Simulation summary

4H-SiC, N-H pair (N_C–H_i), in its lowest form at each charge by HSE06 (remark: not checked against measurements) -> minimum principal component of the elastic dipole tensor for q = 0 (positive = expansive) -3.0 eV, middle principal value of the elastic dipole tensor Pij at q = 0 (positive = expands the crystal) 0.1 eV, maximum eigenvalue of the elastic dipole tensor Pij for q = 0 (positive = expansive) 1.9 eV